With rev-vdW-DF2//r2SCAN+rVV10, we obtain for the etch step (*Si)2(*SiCl)SiCl + Cl(g) → (*Si)(*SiCl)SiCl2 + *Si• (Cl• breaking the Si-Si back bond; biaxially strained by +2%) on Si(100)-(2×1) passivated with one Cl per dimer atom (two per dimer) (periodic surface cell, 1.23 nm² in area) (remark: r2SCAN+rVV10 missed its lab check on barriers; a barrierless path may exist; semilocal DFT tends to lower or remove radicals' barriers; the saddle may be that of another motion) a ΔE‡ relative to the adsorbed state of 0.02 eV and a barrier height for the reverse reaction of 1.14 eV.
With rev-vdW-DF2//r2SCAN+rVV10, we obtain for the reaction O-BCl2* + H2O2 → O-BCl(OOH)* + HCl (co-reactant's ligand exchange; following O-H* + BCl3 → O-BCl2* + HCl; the grafted B is bonded to one O of the surface) on α-cristobalite SiO2(101) with 4.9 single silanols per nm² (1.63 nm² cell) (remark: r2SCAN+rVV10 missed its lab check on barriers) a transition-state energy above the adsorbed reactants of 0.28 eV, a TS energy relative to isolated reactants of -0.52 eV, a transition-state energy relative to the adsorbed products of 0.40 eV and an overall barrier height including desorption, max(E_j − E_i) over all states i and later states j of 0.49 eV.
With RPBE//r2SCAN+rVV10, we obtain for the reaction Ge-H* + SiH3(NiPr2) → Ge-SiH3* + HNiPr2 (ligand exchange on a hydrogen-ended surface) on Ge(111), with one H on each top Ge atom (slab model with a 1.25 nm² lateral cell) (remark: not checked against measurements; a lower path may exist) a highest minimum-to-saddle barrier of 0.90 eV, an E_TS relative to separated reactants of 1.28 eV, a reverse activation barrier, largest minimum-to-saddle rise of 1.03 eV and an energetic span δE, max(E_j − E_i) with state j after state i, desorption included of 1.28 eV.
With HSE06-D3(BJ)//r2SCAN+rVV10, we obtain for the etch step (*Si)SiCl3 → *SiCl + SiCl2(g) (SiCl2 leaving; once the site has reacted with 2 HCl) on dimerized Si₀.₅Ge₀.₅(100)-(2×1) with all dimer atoms singly capped by chlorine (the Si whose bonds of 2.04 Å and 2.38 Å are severed, initially bonded to Cl (2.04, 2.04, 2.04 Å) and Si (2.38 Å), simulation cell of 1.22 nm²) (remark: r2SCAN+rVV10 missed its lab check on barriers; includes the strain of a crowded layer; one random arrangement of the alloy) an E_act of 1.68 eV.
With HSE06-D3(BJ)//r2SCAN+rVV10, we obtain for the etch step SF6(g) → 4 F (each on 1 Si) + SF2 (on 1 C) (SF6 breaking its S-F bond) on 4H-SiC(112̄0), bare (periodic surface cell, 1.07 nm² in area) (remark: not checked against measurements; a spin crossing wasn't calculated) a ΔE‡ relative to the adsorbed state of 0.47 eV, a transition state energy with respect to the separated reactants of 0.16 eV and a maximum energy climb along the reaction path, from any state to a later one of 0.47 eV.
With rev-vdW-DF2//r2SCAN+rVV10, we obtain for the reaction Hf-N-H* + TiCl4 → Hf-N-TiCl3* + HCl (next cycle's ligand exchange; following N-H* + HfCl4 → N-HfCl3* + HCl and then N-HfCl3* + NH3 → N-HfCl2(NH2)* + HCl and then N-HfCl2(NH2)* + NH3 → N-HfCl(NH2)2* + HCl and then N-HfCl(NH2)2* + NH3 → N-Hf(NH2)3* + HCl; the grafted Hf is bonded to one N and two NH2 of the surface) on beta-Si₃N₄ (0001) surface, 6.0 NH₂/nm² + 6.0 NH/nm² (slab model with a 1.50 nm² lateral cell) (remark: r2SCAN+rVV10 missed its lab check on barriers; a higher saddle may lie on the way; a lower path may exist; the saddle covers only a later part of the step; the saddle may be that of another motion) an E_a (relative to the path's starting point) of 0.95 eV, an E_TS relative to separated reactants of -1.02 eV and an energetic span δE, max(E_j − E_i) with state j after state i, desorption included of 1.26 eV.
Calculations on the etch step *Zn + *SH + HF(g) + H2O(g) → *Zn-F + H2O(g) + H2S(g) (HF turning SH into H2S, with H2O as the proton's relay) on (110) surface of zinc-blende ZnS with a H₂S coverage of one per top Zn, one third of it dissociated into SH and H (periodic surface cell, 1.22 nm² in area) with HSE06-D3(BJ)//r2SCAN+rVV10 (remark: not checked against measurements; a lower path may exist; the reference surface relaxed to a lower form) yield a ΔE‡ relative to the adsorbed state of 1.24 eV and a transition state energy with respect to the separated reactants of 0.13 eV.
With r2SCAN+rVV10, we obtain for the ligand transfer F* + GeCl4 → Cl* + GeFCl3, which hands Cl to a top Al atom (originally bonded to 2 O and 2 F) on amorphous Al2O3 with 7.2 F per nm² (1.11 nm² cell) (remark: this method missed its lab check on barriers; a lower path may exist; one patch of a glass that a learned potential made; the surface is metastable, as it has a lower form) a ΔE‡ relative to the adsorbed state of 0.82 eV, a transition state energy with respect to the separated reactants of 0.22 eV, an E_TS − E_products(ads) of 0.29 eV and a highest overall barrier between any state and a later state, with the desorption step counted of 0.91 eV.